CrFe<sub>2</sub>Pt (P4/mmm) by r²SCAN => volume per atom 13.2 A^3/atom
Ca3Ag3Sb2P (P-62m) by PET-OMAD, quasi-harmonic to first order (on a structure that the potential relaxed and DFT didn't) => α<sub>L</sub> (directional avg., 300 K, ML potential) 23.5 ×10⁻⁶ K⁻¹, average Grüneisen parameter at 300 K from a machine-learning potential 2.26, linear thermal expansion coefficient along the a axis at 300 K from a machine-learning potential 24.5 ×10⁻⁶ K⁻¹, MLIP-predicted axial thermal expansion coefficient α<sub>b</sub> at 300 K 24.5 ×10⁻⁶ K⁻¹, MLIP-predicted c-axis CTE at 300 K 21.6 ×10⁻⁶ K⁻¹
Li<sub>2</sub>MgSnTe<sub>4</sub> (I-4) by r2SCAN+rVV10 => mass density 4.27 g/cm³, decomposition energy ΔE<sub>d</sub> (compound minus competing phases) 14 meV per atom, cohesive energy per atom 3.08 eV atom⁻¹
RbCuH<sub>2</sub> (Immm), temperature: 600, bands: hse06, doping: 21 by Boltzmann transport at a constant relaxation time (r2SCAN's bands fitted to HSE06's, with spin-orbit coupling) => p-type power factor maximised over carrier concentration at 600 K for a 10 fs scattering time 29.2 μW/(cm K²), peak thermoelectric power factor (PF) for holes along the most favourable axis at 600 K with a constant relaxation time of 10 fs 74.2 μW/(cm K²), p-type power factor anisotropy at 600 K (best-axis peak over worst-axis value at the same doping) 97.6
K<sub>2</sub>AgVS<sub>4</sub> (Fddd) by r2SCAN+rVV10 => total magnetic moment per atom 0.00 μB per atom
Lu<sub>4</sub>PdGa<sub>12</sub> (Im-3m) by PBEsol, at 300 K with vibrations => atomic volume at 300 K with phonon contributions (PBEsol) 17.73 A^3/atom
MnGe<sub>3</sub>Te<sub>4</sub> (R3m) by HSE06 => calculated direct gap E<sub>g</sub>^dir 0.81 eV
PbNbSe<sub>2</sub> (P-6m2) by r2SCAN+rVV10 => mass density 7.85 g/cm³, decomposition energy ΔE<sub>d</sub> (compound minus competing phases) -17 meV per atom, cohesive energy per atom 4.66 eV atom⁻¹, density of states at the Fermi level 0.45 per eV per atom
La<sub>2</sub>AcNpO<sub>8</sub> (C2/c) by r²SCAN => mass density 7.91 g/cm³, decomposition energy ΔE<sub>d</sub> (compound minus competing phases) -15 meV per atom, cohesive energy per atom 6.65 eV atom⁻¹
Si2OBr2 (C2/m) by HSE06 => calculated direct gap E<sub>g</sub>^dir 1.65 eV
NaLi<sub>4</sub> (I4/mmm) by r²SCAN => frequency of the lowest Γ-point optical mode 105 1/cm, ω<sub>max</sub>(Γ) without LO-TO splitting 313 1/cm
K<sub>2</sub>AgBiCl<sub>6</sub> (R3) by r2SCAN+rVV10 => mass density 3.51 g/cm³, decomposition energy ΔE<sub>d</sub> (compound minus competing phases) 39 meV per atom, cohesive energy per atom 3.11 eV atom⁻¹